First-principles data

We ran HSE06 hybrid DFT on SrLaF5 [C2/c] and found that its calculated smallest direct gap is 9.166 eV.
When hexaiodobenzene (C6I6) is calculated with B3PW91, the calculated smallest direct gap is 2.515 eV.
When C13H11Br2N2Sb [Cm] (+0.8% biaxial strain parallel to (001)) is calculated with GW (G0W0 from r²SCAN), the calculated smallest direct gap is 4.313 eV.
When cation-ordered orthorhombic TiZnN2 is calculated with SG4, the calculated smallest direct gap is 2.717 eV.
When AsNS2Cl6 [Immm] is calculated with rev-vdW-DF2, the calculated smallest direct gap is 0.399 eV.
We ran DFT (PBEsol) on InAgTeS [I212121] (+1% strain applied along the [100] axis) and found that its calculated smallest direct gap is 0.157 eV.
When TeAsBr [P3m1] (lattice parameters set to TeAsI values) is calculated with TASK, the calculated smallest direct gap is 1.769 eV.
We ran HSE06 hybrid DFT on CdPb4S3Se2 [R3m] (+1.5% biaxial strain parallel to (11-20)) and found that its calculated smallest direct gap is 1.182 eV, its energy relative to the unstrained cell is 1.644 meV/atom and its mean in-plane stress, positive in tension is 0.459 GPa.